surface reaction Al(CH₃)₃Br(ads) + MoO₂Br(ads) → Al(CH₃)₂Br(ads) + MoO₂(CH₃)Br(ads) on Mo(111)
functional: rev-vdW-DF2
remark: this method puts whole depositions too far uphill
ΔE of reaction with adsorbates at infinite separation: -1.45 eV

bare p(2×2) buckled-dimer (100) surface of silicon modified by adding 5.1 fluorine atoms per square nanometer, recoil ejection of F from the surface, outermost F atom with 1 F-Si bond to the surface, 6.887 eV recoil along the outward surface normal, 1.18 nm² cell, 0 K, single trajectory
functional: r²SCAN molecular dynamics
potential energy change ΔV at 6.74 fs along the trajectory: 1.63 eV
potential energy change ΔV at 14.88 fs along the trajectory: 3.35 eV
potential energy change ΔV at 25.3 fs along the trajectory: 4.56 eV
potential energy change ΔV at 36.26 fs along the trajectory: 5.27 eV
potential energy change ΔV at 52.2 fs along the trajectory: 5.72 eV

layered hexagonal (held flat) AlN with Sc on 50% of the cation sites, clamped to the wurtzite phase's (0001) plane at +1% biaxial strain, one quasi-random Al24Sc24N48 cell
functional: r²SCAN+rVV10
crystal volume per cation-sublattice site: 22.37 Å^3
c/a axial ratio: 1.293
half the trace of the in-plane stress tensor (tensile positive): -9.8 GPa

gaseous Pt(MeCp)Me, name: methyl(methylcyclopentadienyl)platinum
functional: r²SCAN-D4//ωB97X-D3(BJ)
remark: a ground state's spin is unsure
triplet energy relative to the singlet (without ZPE): 0.14 eV

gas-phase ion-pair dissociation e⁻ + IrS₃ → IrS₂⁺ (rearranged) + S⁻ + e⁻
functional: B2GP-PLYP-D3(BJ)//ωB97X-D3(BJ)
remark: not checked against measurements; a ground state's spin is unsure
thermochemical onset at 0 K: 11.12 eV

MFM capacitor at 0 V (ferroelectric: tetragonal P4mm BaTiO₃ (001), both electrodes: Fe (001)), TiO₂-terminated film of 17 cation planes, bcc Fe electrodes coherently strained to the film, sharp interfaces, monodomain
functional: PBEsol with a finer k-mesh on r²SCAN+rVV10 geometries
remark: the same calculation in r2SCAN+rVV10 missed its lab check; carriers spilled into the film in r2SCAN+rVV10, so barriers and fields reflect a pinned band edge, not the interface; includes any change in the interface's bonding
switching-induced shift of the electron injection barrier (P away from minus toward the electrode): 0.23 eV

InF3(01-12), ligand transfer F* + Si(CH3)4 → CH3* + SiF(CH3)3, which hands CH3 to a top In atom (originally bonded to 6 F), 1.17 nm² cell
functional: transition-state theory on rev-vdW-DF2//r²SCAN+rVV10
remark: r2SCAN+rVV10 missed its lab check on barriers; a lower path may exist
log10 of the first-order rate constant in s⁻¹ for reaction of the adsorbed reactant at 150 °C: 3.8
log10 of the first-order rate constant in s⁻¹ for reaction of the adsorbed reactant at 250 °C: 5.5
log10 of the first-order rate constant in s⁻¹ for reaction of the adsorbed reactant at 350 °C: 6.6

HN(CH₃)₂* → CH₃NHCH₂* + H* on W(110)
functional: harmonic transition-state theory on optB88-vdW//rev-vdW-DF2
remark: the same calculation in rev-vdW-DF2 missed its lab check on barriers
log10 of the forward rate constant in s⁻¹ at 200 °C: 6.4
log10 of the forward rate constant in s⁻¹ at 300 °C: 7.5
log10 of the forward rate constant in s⁻¹ at 400 °C: 8.2
log₁₀(k_−1/s⁻¹), reverse step, per site with θ = 1 for each reacting adsorbate, T = 300 °C: 1.4
log10 of the reactive uptake coefficient per gas-surface collision at T = 300 °C: 0.0